DFT results

| crystal | system | functional | remark | length of the Hf–O bond [Å] | shortest Hf-N bond distance [Å] | largest bond length d(Hf–N) [Å] | shortest Hf–O bond length to the surface [Å] | longest adsorbate–surface Hf–O bond [Å] | height relative to the topmost heavy atom of the surface before adsorption [Å] |
|---|---|---|---|---|---|---|---|---|---|
| α-cristobalite SiO2(101) surface with 4.9 single silanol groups per nm² | Hf atom (in C8H21HfN2O; bonded to O and 2 N, and to 2 O of the surface) of the adsorbed product of the step O-Hf(NEt2)3* + H2O → O-Hf(NEt2)2(OH)* + HNEt2 (earlier: Hf(NEt2)4 binds at O-H and loses NEt2 as HNEt2), coverage 0.61 per nm² | r2SCAN+rVV10 | the product may have lower forms | 2.01 | 2.01 | 2.04 | 1.98 | 2.54 | 1.4 |